DFT results

- Bi2SbGaTe6 (Pm): rVV10 density of states within about 0.2 eV of the Fermi level 0.182 states/eV per atom
- Zr2ZnN(001) (Cmcm), film thickness 4.4 Å: HSE06 hybrid DFT density of states within about 0.2 eV of the Fermi level 0.418 states/eV per atom
- BaAgSn (P4/nmm), (100) surface, 7.3 Å film: r2SCAN meta-GGA (remark: doubtful) density of states within about 0.2 eV of the Fermi level 0.839 states/eV per atom
- Mg5Y (R32), (10-10) surface, 4.8 Å film: mTASK density of states within about 0.2 eV of the Fermi level 0.623 states/eV per atom
- Pd5Zn2Al(100) (I4/mmm), film thickness 10.0 Å: r2SCAN meta-GGA density of states within about 0.2 eV of the Fermi level 0.335 states/eV per atom
- Ca3Mg4 (P63/m), (10-10) surface, 8.1 Å film: DFT (PBEsol) density of states within about 0.2 eV of the Fermi level 0.889 states/eV per atom
- Sr2CaAg6, slab model of the (10-10) surface, approximately 7 Å in thickness, {11-20}-oriented in the parent hexagonal frame, gold in place of the outermost silver: DFT (PBEsol) density of states within about 0.2 eV of the Fermi level 0.310 states/eV per atom
- B19 MoRh (Pmma), (100) surface, 6.6 Å film: r2SCAN meta-GGA density of states within about 0.2 eV of the Fermi level 1.070 states/eV per atom
- RuCo4Ni(110) (Amm2), film thickness 6.4 Å: WC density of states within about 0.2 eV of the Fermi level 1.506 states/eV per atom, spin polarisation near the Fermi level -40.75 %, largest spin moment on one atom 1.970 μB
- Ti2MoGe2Si4, slab model of the (001) surface, ~13 Å thick, indexed on the ordered crystal's axes, outermost Si replaced by Ni: HSE06 hybrid DFT density of states within about 0.2 eV of the Fermi level 0.563 states/eV per atom
- ZrNbNiP(010) (P21/m), film thickness 3.6 Å: HISS density of states within about 0.2 eV of the Fermi level 0.434 states/eV per atom
- Ni2AgIn2(11-20) (P-3m1), film thickness 8.6 Å: r²SCAN+rVV10 (remark: doubtful) density of states within about 0.2 eV of the Fermi level 0.593 states/eV per atom
- TiPtGe2 (Pmc21), (010) surface, 12.9 Å film: r²SCAN+rVV10 density of states within about 0.2 eV of the Fermi level 0.573 states/eV per atom
- Sc2AuGa3(11-20) (P3m1), film thickness 10.8 Å: DFT (PBEsol) density of states within about 0.2 eV of the Fermi level 0.637 states/eV per atom
- NbRhCoGa(110) (F-43m), film thickness 6.4 Å: HSE06 hybrid DFT density of states within about 0.2 eV of the Fermi level 0.311 states/eV per atom, spin polarisation near the Fermi level -5.37 %, largest spin moment on one atom 1.788 μB
- Zn2Cr3O8(100) (C2/m), film thickness 4.7 Å: DFT (PBEsol) density of states within about 0.2 eV of the Fermi level 0.566 states/eV per atom, spin polarisation near the Fermi level 100 %, largest spin moment on one atom 1.795 μB
- RuNbO4 (I41md), (110) surface, 7.2 Å film: DFT (PBEsol) density of states within about 0.2 eV of the Fermi level 0.456 states/eV per atom, spin polarisation near the Fermi level -0.62 %, largest spin moment on one atom 0.458 μB
- MgScZr (I4mm): r2SCAN meta-GGA density of states within about 0.2 eV of the Fermi level 0.787 states/eV per atom, mean Fermi velocity 2.659 10⁵ m/s
- BaIr2As2 (I4/mmm): optB88-vdW density of states within about 0.2 eV of the Fermi level 0.545 states/eV per atom
- Pd4Cu5 (I4/mmm): HSE06 hybrid DFT density of states within about 0.2 eV of the Fermi level 0.258 states/eV per atom
- NbV5(10-10) (P-3m1), film thickness 7.4 Å: DFT (PBEsol) density of states within about 0.2 eV of the Fermi level 1.581 states/eV per atom
- IrPd2Zn5 (I4/mmm): SCAN+rVV10 density of states within about 0.2 eV of the Fermi level 0.253 states/eV per atom
- Rh2Ni3, (0001) film, about 10 Å thick ({111} on the underlying cubic axes), with Co for the outermost Ni: r2SCAN meta-GGA density of states within about 0.2 eV of the Fermi level 0.762 states/eV per atom, spin polarisation near the Fermi level -52.04 %, largest spin moment on one atom 2.181 μB
- MgSc2N(10-10) (P63/mmc), film thickness 11.1 Å: DFT (PBEsol) density of states within about 0.2 eV of the Fermi level 0.870 states/eV per atom
- HfIr2Zn(110) (Fm-3m), film thickness 8.8 Å: HSE06 hybrid DFT density of states within about 0.2 eV of the Fermi level 0.408 states/eV per atom
- AuAg4In, slab model of the (100) surface, ~13 Å thick, indexed on the ordered crystal's axes, outermost Ag replaced by Ni: HSE06 hybrid DFT density of states within about 0.2 eV of the Fermi level 0.278 states/eV per atom
- V2IrC(11-20) (R3m), film thickness 8.5 Å: r²SCAN+D3(BJ)-ATM+SOC density of states within about 0.2 eV of the Fermi level 0.779 states/eV per atom
- BaNiGe, slab model of the (001) surface, ~8 Å thick, indexed on the ordered crystal's axes, outermost Ge replaced by Sn: r2SCAN meta-GGA density of states within about 0.2 eV of the Fermi level 0.845 states/eV per atom
- TiTaWRu(110) (P4mm), film thickness 13.3 Å: mTASK density of states within about 0.2 eV of the Fermi level 0.729 states/eV per atom
- ScAuAg (P4/mmm): r2SCAN meta-GGA density of states within about 0.2 eV of the Fermi level 0.338 states/eV per atom
- RhPd3As8(0001) (R-3), film thickness 3.5 Å: DFT (PBEsol) density of states within about 0.2 eV of the Fermi level 0.423 states/eV per atom
- TiCo3(0001) (R-3m), film thickness 6.1 Å: r2SCAN meta-GGA (remark: doubtful) density of states within about 0.2 eV of the Fermi level 0.799 states/eV per atom, spin polarisation near the Fermi level -67.07 %, largest spin moment on one atom 1.605 μB